Task: estimate the PBEsol+D3 result for zinc aluminate (Cmcm, orthorhombic).
Answer: calculated minimum vertical band gap 3.850 eV

Task: estimate the GW (G0W0@r²SCAN) result for bixbyite indium oxide (Ia-3, cubic).
Answer: calculated minimum vertical band gap 1.994 eV
In the lab, it shows a band gap of 2.89 eV.

Q: What does HSE06 hybrid DFT give for Cu2 Rb2 Se1 Te1 (P-6m2, hexagonal)?
A: The calculated minimum vertical band gap is 0.776 eV.

Task: estimate the sX-LDA result for Nb1 O8 Sc1 Si2 (I-4m2, tetragonal).
Answer: calculated minimum vertical band gap 4.593 eV

Task: estimate the HSE06+D3(BJ) result for tellurobismuthite (bismuth telluride) (uniaxial strain ε = +1.5% along [11-20]).
Answer: calculated minimum vertical band gap 0.547 eV, strain energy E_s 1.223 meV atom⁻¹ and uniaxial stress σ (positive in tension) 0.793 GPa
As measured, unstrained Bi2Te3 (R-3m) has a smallest direct gap of 0.18 eV.

Task: estimate the DD-RSH-CAM+SOC result for CdGe2Br6 (C2/m).
Answer: calculated minimum vertical band gap 3.937 eV

Q: What does HSE06@PBE give for tetragonal CsAgCl2?
A: The calculated minimum vertical band gap is 4.027 eV.

Task: estimate the GW (G0W0@HSE06) result for RbAlAsH (P3m1).
Answer: calculated minimum vertical band gap 3.572 eV

Q: What does HSE06 hybrid DFT give for magnesium selenide (R3m, rhombohedral)?
A: The calculated minimum vertical band gap is 3.655 eV.
Experimentally, MgSe (zinc blende, F-43m) has a band gap of 4.05 eV (300 K).

Task: estimate the HISS+SOC result for Cd7S2Se2Te3 (R3m) (on the lattice of Hg7S2Se2Te3).
Answer: calculated minimum vertical band gap 0.813 eV

Q: What does DSH give for Ag1 Cl4 Cs5 (I4/mmm, tetragonal)?
A: The calculated minimum vertical band gap is 2.583 eV.

Task: estimate the GW (G0W0@HSE06) result for N3 Sc1 W1 (Ama2, orthorhombic) (keeping the YWN3 lattice).
Answer: calculated minimum vertical band gap 2.216 eV

Q: What does HSE06 hybrid DFT give for Sb2O5 (Fdd2) (+1% biaxial strain in the (001) plane)?
A: The calculated minimum vertical band gap is 2.706 eV.

Q: What does GW (G0W0@r²SCAN) give for Ge1 Mg2 N4 Si1 (I-4, tetragonal)?
A: The calculated minimum vertical band gap is 5.181 eV.

Task: estimate the WC result for CaTa2O6 (P4/mmm).
Answer: calculated minimum vertical band gap 2.708 eV

Task: estimate the DD-r²SCANH result for Ge1 Li4 N6 Sn1 Sr3 (Cm, monoclinic).
Answer: calculated minimum vertical band gap 3.685 eV